| formula | space group | system | functional | result |
|---|---|---|---|---|
| Zr4Ni2N | Fd-3m | (111) surface | the study of adsorption in BEEF-vdW (on RPBE's structures) | spread of the adsorption energy of O over BEEF-vdW's ensemble 0.23 eV |
| CaScSb | P4/nmm | (001) surface, slab: large | the study of adsorption in BEEF-vdW (on RPBE's structures) | spread of the adsorption energy of O over BEEF-vdW's ensemble 0.58 eV |
| Fe3Co4Ge | P4/mmm | (112)-oriented surface | the study of adsorption in BEEF-vdW (on RPBE's structures) | spread of the adsorption energy of O over BEEF-vdW's ensemble 0.23 eV |
| MnP-type molybdenum monoarsenide | Pnma | (101)-oriented surface | the study of adsorption in BEEF-vdW (on RPBE's structures) | spread of the adsorption energy of O over BEEF-vdW's ensemble 0.18 eV; spread of the adsorption energy of N over BEEF-vdW's ensemble 0.17 eV; spread of the adsorption energy of N less that of O over BEEF-vdW's ensemble 0.16 eV |